Computed values

Within r2SCAN+rVV10, Cr substituting for Cu in Cu2ZnSnS4 in I-42m (1 in 8) is found to have a total spin moment per cell of 4.926 μ_B and a max. atomic spin moment ms of 3.756 μ_B.

Within DFT-r2SCAN, the Cd(In) defect in ordered In0.25Ga0.5Al0.25As in Pmm2 (1 of 4 replaced) (remark: doubtful) is found to have a total spin moment per cell of 0.333 μ_B and a max. atomic spin moment ms of 0.048 μ_B.

Within r2SCANh, the Br(Se) defect in HfPtS2Se2 in P-3m1 (1 of 8 replaced) (remark: doubtful) is found to have a total spin moment per cell of 0.980 μ_B.

A neutral F vacancy in SrVZnF6 in P312 (27-atom cell) was studied in SOGGA, where its total spin moment per cell equals 8 μ_B and its max. atomic spin moment ms equals 2.433 μ_B.

Within r2SCAN+D3(BJ), the neutral H(i) defect in Y3Sc2In2N7 in R3m (42-site supercell) (remark: doubtful) is found to have a total spin moment per cell of 0.374 μ_B and a max. atomic spin moment ms of 0.029 μ_B.

Within LMBJ, the Ga(Sn) defect in Zr3SnO8 in P-43m (1 of 4 replaced) is found to have a total spin moment per cell of 1 μ_B and a max. atomic spin moment ms of 0.135 μ_B.

The As(Te) defect in Fr2ZnTe2 in C2/c (1 of 12 replaced) was studied in DFT-r2SCAN, where its total spin moment per cell equals 1 μ_B and its max. atomic spin moment ms equals 0.420 μ_B.

Within DFT-PBEsol, a neutral H interstitial in Cd2Zn3Te5 in Cm (30-atom cell) is found to have a total spin moment per cell of 1 μ_B.

Within HLE17, the F(O) defect in dinickel orthosilicate spinel (1 of 16 replaced) is found to have a total spin moment per cell of 15 μ_B and a max. atomic spin moment ms of 1.617 μ_B.

Sn substituting for As (site 2 of 2) in Al2PAs in C222 (1 in 18) was studied in DFT (LDA) (remark: doubtful), where its total spin moment per cell equals 0.937 μ_B and its max. atomic spin moment ms equals 0.343 μ_B.

Within DFT-r2SCAN, the neutral V(H) defect (2-fold site) in Ba2CdH6 in I4/mmm (36-site supercell) (remark: doubtful: the moment doesn't fit the electron count, so bands are partly filled on this k-mesh) is found to have a total spin moment per cell of 0.630 μ_B and a max. atomic spin moment ms of 0.012 μ_B.

Within SCAN+rVV10, the neutral V(Cr) defect (site 3 of 3) in pseudo-hollandite TlCr5S8 (28-site supercell) (remark: not the ground state) is found to have a total spin moment per cell of 24 μ_B and a max. atomic spin moment ms of 2.947 μ_B.

The Li(Sn) defect in 1T-stannic sulfide (dopant: Li, 16.7%) was studied in rVV10 (remark: doubtful: it relaxed to a cell whose proportions differ from the given one's by over 8%), where its total spin moment per cell equals 2.562 μ_B and its max. atomic spin moment ms equals 0.294 μ_B.

The neutral Te(Cu) defect (site 1 of 3) in Cu6TaVTe8 in P-4m2 (32-site supercell) was studied in DFT-PBEsol, where its total spin moment per cell equals 1 μ_B and its max. atomic spin moment ms equals 0.635 μ_B.

Ni substituting for Co in CoPO4 in Pnma (12.5% Ni) was studied in r2SCAN+rVV10 (remark: not the ground state), where its total spin moment per cell equals 29 μ_B and its max. atomic spin moment ms equals 3.032 μ_B.

The Bi(S) defect (site 1 of 6) in MgCd2S3 in P3m1 (1 of 18 replaced) was studied in DFT-PBEsol, where its total spin moment per cell equals 1 μ_B and its max. atomic spin moment ms equals 0.329 μ_B.

Within DFT-r2SCAN, the Ru(Co) defect in Rh4CoAl5 in P4/mmm (1 of 4 replaced) (remark: doubtful) is found to have a total spin moment per cell of 0.623 μ_B and a max. atomic spin moment ms of 0.955 μ_B.

The Sc(Ba) defect in LiBaP in P-6m2 (1 of 8 replaced) was studied in TM (remark: doubtful: the moment doesn't fit the electron count, so bands are partly filled on this k-mesh), where its total spin moment per cell equals 0.889 μ_B and its max. atomic spin moment ms equals 0.277 μ_B.

The Re(Hf) defect in 1T-hafnium(IV) selenide (1 of 18 replaced) was studied in rVV10, where its total spin moment per cell equals 3 μ_B and its max. atomic spin moment ms equals 1.864 μ_B.

Within DFT-r2SCAN, Pt substituting for Ga in chalcopyrite AgGaS2 in I-42d (1 in 8) is found to have a total spin moment per cell of 3.001 μ_B and a max. atomic spin moment ms of 1.104 μ_B.

A neutral N vacancy in In4NP3 in Pmm2 (32-atom cell) was studied in DFT-r2SCAN (remark: doubtful: the moment doesn't fit the electron count, so bands are partly filled on this k-mesh), where its total spin moment per cell equals 0.843 μ_B and its max. atomic spin moment ms equals 0.047 μ_B.

Within r2SCAN+D3(BJ), the neutral V(Rb) defect in CsRbK2OI2 in I4mm (35-site supercell) is found to have a total spin moment per cell of 1 μ_B and a max. atomic spin moment ms of 0.516 μ_B.

The Sb(Te) defect (site 3 of 4) in Cd5ZnTe6 in R3 (1 of 12 replaced) was studied in DFT (LDA) (remark: doubtful), where its total spin moment per cell equals 0.001 μ_B and its max. atomic spin moment ms equals 0.000 μ_B.

Within DFT-PBEsol, Ti substituting for Cr in MgCr3VS8 in R3m (1 in 6) is found to have a total spin moment per cell of 15.99 μ_B and a max. atomic spin moment ms of 2.670 μ_B.